First-principles data

RhNb (No. 123), tantalum atom occupying a niobium lattice site (Ta_Nb), on 1 of 16 sublattice sites / HSE06 / mean density of states in a window of roughly ±0.4 eV centred on E_F 0.683 states/eV per atom
Fe11Si5 (No. 221), antimony atom occupying a silicon lattice site (Sb_Si) (site 2 of 3), doped with 20% antimony / PBEsol+DMFT / highest long-lived on-site d-electron moment in the paramagnetic (PM) phase 2.455 μ_B / largest unscreened (instantaneous) d-shell local moment 2.678 μ_B
HfGe2SiO8 (Pm), neutral Si vacancy, 48-atom cell / PBEsol (remark: doubtful: the moment doesn't fit the electron count, so bands are partly filled on this k-mesh) / net spin magnetic moment per cell 3.858 μ_B / highest spin moment of any atom 0.514 μ_B
anti-CdI2-type Ti2O, nitrogen atom occupying an oxygen lattice site (N_O), doped with 5.56% nitrogen / GFN1-xTB (tight binding) / mean density of states in a window of roughly ±0.4 eV centred on E_F 2.654 states/eV per atom
Au8Ag3Al2 (Cmmm), Si substituting for Al, 1 in 4 / r2SCAN / a-axis length 7.643 Å / unit cell dimension b 15.00 Å / lattice parameter c 4.187 Å / mean distance between the dopant and its 8 nearest neighbours 2.570 Å / volumetric strain based on volume per atom 0.377 %
Ti3Te, (111)-oriented film, ~7 Å thick, outermost Ti replaced by Sn / MS1 / work function Φ 3.86 eV
Pd6La2P(0001) surface (No. 166), film 22.6 angstroms in thickness / OFR2 / work function Φ 4.10 eV
Pd13Mo3 (No. 38), nickel atom occupying a palladium lattice site (Ni_Pd) (site 1 of 7), on 1 of 26 sublattice sites / HSE06 / energy of substitution 0.59 eV
Ba3SiO5 (No. 140), strontium atom occupying a barium lattice site (Sr_Ba) (8-fold site), on 1 of 12 sublattice sites / DD-r2SCANH / computed width of the largest electronic gap close to E_F 6.231 eV / computed gap between the highest occupied and lowest unoccupied levels 6.231 eV
InScYN3 (No. 59) / SCAN+rVV10 / computed width of the largest electronic gap close to E_F 1.627 eV / computed gap between the highest occupied and lowest unoccupied levels 1.627 eV
Zr4Mo4CN7 (Pm), neutral Zr vacancy (site 2 of 4), 32-atom cell, from the pure elements / PET-OMAD-S (machine-learned potential) / defect formation enthalpy ΔH_f 3.43 eV
LiHSe (No. 9) / HSE06 / a-axis length 5.872 Å / unit cell dimension b 5.867 Å / lattice parameter c 6.396 Å
GdPdSb, (10-10) film, about 8 Å thick, with Ni for the outermost Pd / HSE06 / total magnetic moment per atom 2.33 μB per atom
ZnAl2Te4 (I-4), Hg substituting for Zn, 1 in 5 / OFR2 / computed width of the largest electronic gap close to E_F 1.753 eV / computed gap between the highest occupied and lowest unoccupied levels 1.753 eV
Al6Co5Fe(010) surface (No. 65), film 6.0 angstroms in thickness / r2SCAN / mean nearest-neighbour distance 2.422 Å / distance between the top and bottom atomic planes of the slab 4.299 Å / min. internuclear distance 2.407 Å
Al4TiGeO10 (Amm2) / PBEsol / computed width of the largest electronic gap close to E_F 3.247 eV / computed gap between the highest occupied and lowest unoccupied levels 3.247 eV
CoCu2Sr2O2S2(100) surface (No. 139), film 7.6 angstroms in thickness / HSE12 / total magnetic moment per atom 0.33 μB per atom
Ir3Nb(311) surface (No. 221), film 5.9 angstroms in thickness / BLYP (remark: doubtful: it includes the strain energy of another functional's geometry) / γ_surf 2.63 J m-2
Fe2CuS3(010) surface (No. 62), film 4.8 angstroms in thickness / LDA / mean density of states in a window of roughly ±0.2 eV centred on E_F 0.658 states/eV per atom
CaTlBr3, In substituting for Ca in a sheet, 1 in 6 / HSE06 / E_vac − E_CBM 4.14 eV
Zr8Ge2C3N3 (No. 164), neutral zirconium-site vacancy (V_Zr) (next to 6 N), 48-atom host supercell / r2SCAN / mean outward NN displacement Δr around the defect 0.114 Å / maximum host-atom displacement 0.117 Å
NiCo3(11-20) surface (No. 166), film 6.1 angstroms in thickness / vdW-DF-C09 / work function Φ 4.32 eV
ZnZr8N4 (No. 2), neutral zirconium-site vacancy (V_Zr) (site 1 of 2), pure-element reservoirs, 26-atom supercell / r2SCAN+SOC (remark: doubtful: it includes the strain energy of another functional's geometry) / defect formation enthalpy ΔH_f 3.29 eV
Ir3Ru (No. 221), iron atom occupying an iridium lattice site (Fe_Ir), on 1 of 24 sublattice sites / PBEsol / mean density of states in a window of roughly ±0.4 eV centred on E_F 0.900 states/eV per atom / spin polarization P close to the Fermi level 0.06 % / highest spin moment of any atom 2.084 μ_B
Cu2YbSi2, (100)-oriented film, ~8 Å thick / HSE06 / work function Φ 4.19 eV
V3P (No. 223), neutral oxygen at an interstitial site (O_i), 32-atom host supercell / LDA (remark: doubtful: the average over energy may be far from the value at the Fermi level itself, and can even change the other way) / mean density of states in a window of roughly ±0.4 eV centred on E_F 0.651 states/eV per atom
ordered Hf0.5Ti0.5Si0.5Ge0.5O4 (No. 44) / r2SCAN (remark: doubtful: the cell and its end members may not have kept one structure) / enthalpy of mixing ΔH_mix from the Imm2 end members HfTiGe2O8 and HfTiSi2O8 2.592 meV per atom
ZrSn2Se3Te3 (Cm) / rVV10 / a-axis length 6.936 Å / unit cell dimension b 3.999 Å / lattice parameter c 19.16 Å / mass density 5.927 g/cm^3 / mean nearest-neighbour distance 2.870 Å / mean bond length at the Sn site for 6-fold coordination 2.853 Å
ordered Hg0.6Zn0.4Se (No. 8), neutral mercury-site vacancy (V_Hg) (site 2 of 3), 30-atom host supercell / r2SCAN / mean outward NN displacement Δr around the defect -0.241 Å / maximum host-atom displacement 0.282 Å
La6NSe3S2(010) surface (No. 12), film 6.1 angstroms in thickness / PBEsol / computed E_gap 0.00 eV
SrZnOTe (P63mc), (11-20) surface, 8.3 Å film / HSE06 / E_vac − E_CBM 2.01 eV
YNiGe3 (Cmmm), (100) surface, 4.0 Å film / r2SCAN / work function Φ 4.41 eV